TiO2 (anatase, 8 f.u. cell, 1 Zr in place of Ti), (101) epilayer, in-plane biaxial strain 0%, space group P-42m, anatase prototype axes, monodomain, strain clamped, T = 0 K | GGA-PBEsol (remark: the same calculation in r2SCAN+rVV10 missed its lab check; r2SCAN+rVV10 missed a lab check of how strain shifts anatase's soft mode) | P_ind normal to the film (E = 1 MV/cm, softer sense): 6.63 μC/cm² | out-of-plane energy storage density at 1 MV/cm (softer polarity): 3.11 J/cm³
clean Si-Co-Si trilayer-terminated CoSi2(111), Al atom (in CH3Al; bonded to C, and to 3 Si and 3 Co of the surface) of reacted AlMe3 (split into CH3Al (on Co and Si) and 2 × CH3 (on Si)), adsorption density 0.91 nm⁻² | r2SCAN ΔSCF on r2SCAN+rVV10 geometries (remark: its lab check passed, but had no case like this; its calibration, in a metal, may not carry over; other products may be lower) | Al 2p3/2 core-electron binding energy (CEBE) from EF on a scale anchored to one measured line: 72.60 eV
dissociation of adsorbed CH3I into adsorbed CH3 and I on the Al/Ir-terminated IrAl(110) surface | rev-vdW-DF2 (remark: not checked against measurements) | ΔE of reaction with adsorbates at infinite separation: -1.13 eV
gaseous Ni(acac)2⁺, doublet, cation of: bis(acetylacetonato)nickel | ωB97X-D3(BJ) (remark: a ground state's spin is unsure) | zero-point vibrational energy: 6.177 eV
[Fe(C2H7NO)(H2O)5]^3+ + C2H7NO <=> [Fe(C2H8NO)2(OH)2(H2O)2]^3+ + H2O (aqueous), ligand, in any protonation state: ethanolamine | r2SCAN-D4/SMD//B3LYP-D4 with 12 explicit outer waters (remark: the same calculation in ωB97M-V/SMD missed its lab check; the method's mean absolute error on like measurements is 1.9 log units) | log10 of the complex formation constant at 25 °C: 5.1
gas-phase dissociative ionization e⁻ + GaEt2Cl → GaEtCl + C2H5⁺ + 2 e⁻ | CCSD(T)//ωB97X-D3(BJ) (remark: not checked against measurements) | Eth (thermochemical, 0 K): 11.11 eV
amorphous InGaZnO_x (In/Ga/Zn molar ratio 4/2/3), In atom (bonded to 4 O; to 5 O without the defect; 2.57 Å from the defect) at an O vacancy (charge +2; the missing O was bonded to 4 In; nearest metals In at 2.3 Å, In at 2.3 Å, In at 2.6 Å, In at 2.6 Å and In at 3.3 Å) | r²SCAN (remark: not checked against measurements; a learned potential made the glass; without the cell's charged background, about 0.2 eV higher per unit of positive charge; with the core hole its sign may differ) | initial-state In 1s core-level shift (CLS) from the mean In binding energy in the defect-free film: 0.18 eV | ΔEB(In 1s, initial state) with respect to the same site in the defect-free cell: 0.42 eV
CH3C(C)CHCC adsorbed on Ru(0001) with an O precoverage of 11.8 nm⁻², supercell area of 1.02 nm² | rev-vdW-DF2 | net QTAIM charge on the adsorbate: -0.48 e | work-function difference between the surface with and without the adsorbate: -1.36 eV | harmonic ν_max of the adsorbate: 3091 cm^-1
gaseous SiCl(NH2)2, name: diamidochlorosilicon | binary-encounter-Bethe (BEB) theory on Hartree-Fock orbitals with an ωB97M-V threshold (remark: not checked against measurements) | maximum total electron-impact ionization cross section: 11.2 Å² | peak position of the electron-impact ionization cross section: 72 eV
loss of one H atom from adsorbed CH3NHCH to the Mo(110) surface, leaving CH3NHC* and H* | r2SCAN+rVV10//rev-vdW-DF2 (remark: not checked against measurements) | ΔE of reaction with adsorbates at infinite separation: -0.62 eV
gas-phase TaCl3⁺ production via e⁻ + TaCl3(NH2) → TaCl3⁺ + NH2 + 2e⁻ | CCSD(T)//ωB97X-D3(BJ) (remark: not checked against measurements) | Eth (thermochemical, 0 K): 11.60 eV
isolated S⁰–W⁰ atom pair, lowest electronic state found, relative to the separated-atom limit | scalar-relativistic Hartree-Fock (remark: not checked against measurements; lacks spin-orbit coupling, which matters here) | interaction energy at a separation of 1.5 Å: 13.13 eV | interaction energy at a separation of 1.6 Å: 7.306 eV | interaction energy at a separation of 1.8 Å: 0.949 eV | interaction energy at a separation of 2 Å: -1.384 eV
ZnS (F-43m), coherent twin boundary on (111), a rotation twin | PBEsol on r2SCAN geometries | electron potential energy discontinuity at the fault, positive if higher on the cation-face side: 0.008 eV
W(110) (clean surface), reaction Mo(PhEt)2 → C16H19Mo* + H* (by C-H scission; Mo(PhEt)2 = bis(ethylbenzene)molybdenum) at a full inhibitor layer of aniline (bound by aniline → C6H6N* + ½ H2; 2.0 per nm²), surface cell area 1.48 nm² | r2SCAN+rVV10 (remark: not checked against measurements) | Ea from the adsorbed state: 0.41 eV
(benzene)(1,3-cyclohexadiene)ruthenium adsorbed on bare θ-TaN(0001), ending in Ta, adsorbed without dissociation, 1.12/nm² | r2SCAN+rVV10 (remark: the program warned about an electronic state; partly dissociated, with a bond stretched by over 18%; the surface is metastable, as it has a lower form) | slab deformation energy: 0.58 eV | adsorbate distortion energy: 7.00 eV | interaction energy between the deformed adsorbate and the deformed surface: -13.18 eV | nonlocal correlation contribution to the adsorption energy (dispersion): -1.29 eV
surface reaction NH3* + I* ⟶ NH2* + HI* on the Ir(111) slab | harmonic transition-state theory on RPBE//rev-vdW-DF2 (remark: no saddle, and the path may rise further) | log10(kf/s⁻¹) at 200 °C, per site at unit coverages: -12.4 | log10(kf/s⁻¹) at 300 °C, per site at unit coverages: -7.8 | log10(kf/s⁻¹) at 400 °C, per site at unit coverages: -4.5 | log10 of the reverse rate constant in s⁻¹ at 300 °C, per site at unit coverages: 9.1
isolated In⁰–Pt⁰ atom pair, lowest electronic state found, relative to the separated-atom limit | scalar-relativistic MP2 (remark: not checked against measurements; lacks spin-orbit coupling, which matters here) | interaction energy at a separation of 1.8 Å: 4.431 eV | interaction energy at a separation of 2 Å: -1.245 eV | interaction energy at a separation of 2.2 Å: -3.190 eV
β-Ga2O3 (C2/m), substitutional manganese impurity at the gallium site, charge 0, spin 2, on the Ga site with 6 O at a mean 2.00 Å, about C1 symmetry, nucleus: Mn with 6 O at 1.92 to 2.21 Å, part of the defect and with the most spin | DD-PBE0 on HSE06 geometries (remark: transition-metal guests' couplings missed their lab check; the orbital term is left out, and may be large) | A_iso(⁵⁵Mn): -133 MHz | A_aniso(⁵⁵Mn) (A∥ = A_iso + 2A_aniso): 32.7 MHz
gas-phase unimolecular decomposition of the TaOF2 cation to TaOF + F⁺ | ωB97M-V//ωB97X-D3(BJ) (remark: not checked against measurements; spin-contaminated) | dissociation energy at 0 K: 15.07 eV
a-SiO2 surface at a coverage of 4.1 Si-CH3 nm⁻², etch step (*O)3Si(CH3) + HF(g) → (*O)2SiF(CH3) + *OH (HF breaking the Si-O back bond), Si site with initial Si-O bond lengths of 1.61, 1.64 and 1.66 Å and Si-C of 1.84 Å, cleavage of the 1.66 Å bond, 1.45 nm² surface cell | transition-state theory on rev-vdW-DF2//r2SCAN+rVV10 (remark: r2SCAN+rVV10 missed its lab check on barriers; may include the release of crowding strain; one patch of a glass that a learned potential made; one site of one small amorphous model) | log10 of the rate of passage through the TS in s⁻¹ per free site from the gas-phase reactant at 1 Torr and 25 °C: -9.8 | log10 of the rate of passage through the TS in s⁻¹ per free site from the gas-phase reactant at 1 Torr and 250 °C: -4.5 | log10 of the rate of passage through the TS in s⁻¹ per free site from the gas-phase reactant at 1 Torr and 600 °C: -1.6 | log₁₀ of the surface reaction rate constant k (s⁻¹) from the adsorbed state at 25 °C: -6.6 | log₁₀ of the surface reaction rate constant k (s⁻¹) from the adsorbed state at 250 °C: 1.3 | log₁₀ of the surface reaction rate constant k (s⁻¹) from the adsorbed state at 600 °C: 5.5
gas-phase CF3CHFCHF2 fragmentation yielding CF3CHF and CHF2, parent molecule: 1,1,1,2,3,3-hexafluoropropane | CCSD(T)//ωB97X-D3(BJ) (remark: not checked against measurements) | bond dissociation energy (BDE) at 0 K: 3.95 eV
the aqueous cleavage of the Si-O bond of Si(OH)F2-OSiH3 (a cluster model of SiO2) by HF2⁻ with NH4⁺, 3 further explicit waters, etchant at 1 mol/L, its parts already together, associative path | ωB97M-V/SMD//B3LYP-D4 (remark: this method missed its lab check) | gas-phase electronic contribution to the activation free energy at 25 °C: 88.3 kJ mol⁻¹ | implicit solvation term in ΔG‡ (25 °C): -56.2 kJ mol⁻¹ | zero-point vibrational energy (ZPVE) contribution to the Gibbs energy of activation at 25 °C: 0.3 kJ mol⁻¹ | thermal enthalpy contribution to the Gibbs free energy of activation at 25 °C: -3.3 kJ mol⁻¹ | −TΔS‡ at 25 °C: 9.1 kJ mol⁻¹
amorphous InGaZnO_x (In/Ga/Zn molar ratio 1/3/2), O atom (bonded to 1 In, 1 Ga and 1 Zn; 2.75 Å from the defect) at interstitial H (charge -1; as a hydroxyl; nearest metals Zn at 2.4 Å, Zn at 2.5 Å, Ga at 2.5 Å, Zn at 2.8 Å and In at 3.1 Å) | LAK on r2SCAN geometries (remark: such values missed their lab check; a learned potential made the glass; metals trap two of the electrons, and in HSE06 such forms are almost never as stable as charge +1; includes a lasting rearrangement of the glass) | C_Q(¹⁷O): 4.76 MHz
bare Cu(111) slab, Ta atom (bonded to 5 Cl, and to 2 Cu of the surface) of intact adsorbed TaCl5, adsorption density 1.14 nm⁻² | r2SCAN on r2SCAN+rVV10 geometries | initial-state Bader charge of Ta (no core hole): 2.18 e | atoms-in-molecules (AIM) charge on Ta with the core vacancy present and its charge counted: 1.62 e | increase in the adsorbate's Bader electron population with the core hole (an overestimate of the charge transfer): 1.29
CCCC* dissociation into CCC* and C* on Rh(111) | RPBE//rev-vdW-DF2 (remark: not checked against measurements) | ΔE of reaction with adsorbates at infinite separation: -0.28 eV
cyclo[CH(SiCl3)CHCHCHCH](ads) → Cp(ads) + SiCl3(ads) on the mixed Ru/Si-terminated (110) surface of CsCl-structured RuSi | optB88-vdW//rev-vdW-DF2 (remark: not checked against measurements) | ΔE of reaction with adsorbates at infinite separation: -0.73 eV
Ru substituting for one Si atom at a depth of 2.6 Å in Si-terminated RhSi(011) (MnP structure), axes chosen so that b < a < c | RPBE on rescaled rev-vdW-DF2 geometries (remark: the same calculation in rev-vdW-DF2 missed its lab check on pure metals) | substitutional energy of Ru at the Si site (μ_Ru and μ_Si from the pure solids): 3.61 eV | E_seg (vs. equivalent site 4.2 Å deep, negative when this site is preferred): -0.21 eV
bare TiN(100), reaction SiMe3(NMe2) → SiMe3* + NMe2* (dissociative adsorption), 1.16 nm² cell | rev-vdW-DF2//r2SCAN+rVV10 (remark: not checked against measurements) | E_rxn (product vs. separated reactants): -0.25 eV | reaction energy ΔE, separated reactants → product, at the most favorable site found: -0.65 eV
non-crystalline In-Ga oxide of metal composition In:Ga = 3:1, O atom (bonded to 1 In and 2 Ga; 3.82 Å from the defect) at interstitial H (charge +1; as a hydroxyl; nearest metals Ga at 2.5 Å, In at 2.7 Å, Ga at 2.9 Å, Ga at 3.2 Å and In at 3.2 Å) | r²SCAN (remark: not checked against measurements; a learned potential made the glass; without the cell's charged background, about 0.2 eV higher per unit of positive charge; with the core hole its sign may differ) | initial-state O 1s core-level shift (CLS) from the mean O binding energy in the defect-free film: 0.06 eV | ΔEB(O 1s, initial state) with respect to the same site in the defect-free cell: 0.36 eV
an O vacancy near the interface of Al2O3 on GaN(0001), 1.1 Å into the amorphous Al2O3 from interface 2, the N face, (000-1), of GaN against Al2O3, total charge 0, reaction: among the atoms of the O vacancy + H2, a step that breaks O-Al, Al-O, Al-Al, Al-H and O-H and forms Al-O, Al-H, Al-H, Al-O, Al-H, Al-O and Al-H | HISS (remark: one path at one site in one model; a more direct path may be much lower; not checked against measurements) | backward barrier: 2.54 eV
NbB2 (P6/mmm), vacancy-mediated migration of ruthenium, Nb-site substitutional–vacancy pair, vacancy also on the Nb site | r²SCAN | Q_Bader(Ru), lowest-energy state: 0.08 e | m_Ru, lowest-energy state: 0.0 μB | relaxation volume in the lowest-energy state: -4.1 Å^3 | minimum Ru-B distance in the ground state: 2.18 Å
Si(100)-(2×1), with one H on each dimer atom, reaction Si-H* + SiH3Cl → Si-Cl* + SiH4, 1.18 nm² cell | ωB97M-V//r2SCAN+rVV10 with a CCSD(T) cluster correction (remark: r2SCAN+rVV10 missed its lab check on barriers) | transition-state energy referenced to the reactants at infinite separation: 1.62 eV